Calculated properties

## HfNbCoSi2 (C2/m)
DFT-PBEsol results
formation energy: -0.84 eV per atom

## Mg2CdZn2Te5 (I-4m2)
TM results
remark: doubtful: it includes the strain energy of another functional's geometry
formation energy: -0.52 eV per atom

## Cu4MgCa2 (I4/mcm, No. 140)
PET-OMAD-S (machine-learned potential) results
formation energy: -0.03 eV per atom

## AgRbI2 (I-4m2, No. 119)
TM results
remark: doubtful: it includes the strain energy of another functional's geometry
formation energy: -0.98 eV per atom

## Pd7Cu5 (C2/m)
MACE-MPA-0 (machine-learned potential) results
formation energy: -0.07 eV per atom

## PdNiY2As2 (Pmc21, No. 26)
LAK results
remark: doubtful: it includes the strain energy of another functional's geometry
formation energy: -1.09 eV per atom

## SnZn2AuSr (I4mm, No. 107)
r²SCAN+SOC results
remark: doubtful: it includes the strain energy of another functional's geometry
formation energy: -0.50 eV per atom

## Zr4Mg5 (I4/mmm, No. 139)
optB88-vdW results
remark: doubtful: it includes the strain energy of another functional's geometry
formation energy: 0.00 eV per atom